First-principles data

Calculations on ReIr<sub>3</sub>Pt<sub>2</sub> [P2/m] with r2SCAN yield a modulus of elasticity in shear of 148 GPa and a Young's modulus (Y) of 387 GPa.
Calculations on MgAl<sub>2</sub>SiN<sub>4</sub> [Pc] with r2SCAN+rVV10 yield a modulus of elasticity in shear of 120 GPa and a Young's modulus (Y) of 300 GPa.
Calculations on Y2Os2O7 [Fd-3m] with r2SCAN yield a modulus of elasticity in shear of 92 GPa and a Young's modulus (Y) of 242 GPa.
With r2SCAN, we obtain for ordered Hf<sub>0.5</sub>Zr<sub>0.5</sub>OsIrAl [P-4m2] a modulus of elasticity in shear of 130 GPa and a Young's modulus (Y) of 331 GPa.
With r2SCAN+rVV10, we obtain for chromatite (CaCrO<sub>4</sub>) a modulus of elasticity in shear of 31 GPa and a Young's modulus (Y) of 83 GPa.
With r2SCAN+rVV10, we obtain for ThRu4Si6 [I-42m] a modulus of elasticity in shear of 106 GPa and a Young's modulus (Y) of 267 GPa.
Calculations on NiPS<sub>3</sub> [C2/m] with r2SCAN+rVV10 yield a modulus of elasticity in shear of 26 GPa and a Young's modulus (Y) of 64 GPa.
Calculations on RbK2Li9Nb12O24 [P-31m] with r2SCAN yield a modulus of elasticity in shear of 105 GPa and a Young's modulus (Y) of 258 GPa.
Calculations on MoSn<sub>3</sub> [P4<sub>2</sub>/mnm] with PBEsol yield a modulus of elasticity in shear of 43 GPa and a Young's modulus (Y) of 112 GPa.
Calculations on NiPd<sub>5</sub> [P4/nmm] with r2SCAN yield a modulus of elasticity in shear of 61 GPa and a Young's modulus (Y) of 164 GPa.
With r2SCAN, we obtain for BiIn<sub>2</sub>O<sub>3</sub>F<sub>3</sub> [P2/c] a modulus of elasticity in shear of 38 GPa and a Young's modulus (Y) of 100 GPa.
Calculations on Li<sub>2</sub>ScHfN<sub>3</sub> [P2<sub>1</sub>/c] with r2SCAN yield a modulus of elasticity in shear of 133 GPa and a Young's modulus (Y) of 312 GPa.
Calculations on RbFe(CO3)(SeO3) [R3] with r2SCAN+U+rVV10 yield a modulus of elasticity in shear of 23 GPa and a Young's modulus (Y) of 60 GPa.
Calculations on KCu<sub>2</sub>TaS<sub>4</sub> [Ama2] with r2SCAN yield a modulus of elasticity in shear of 11 GPa and a Young's modulus (Y) of 28 GPa.
With PBEsol, we obtain for SrCa<sub>2</sub>BiN [P4/mmm] a modulus of elasticity in shear of 46 GPa and a Young's modulus (Y) of 108 GPa.
Calculations on Ru<sub>3</sub>Be [P6<sub>3</sub>/mmc] with r2SCAN yield a modulus of elasticity in shear of 69 GPa and a Young's modulus (Y) of 190 GPa.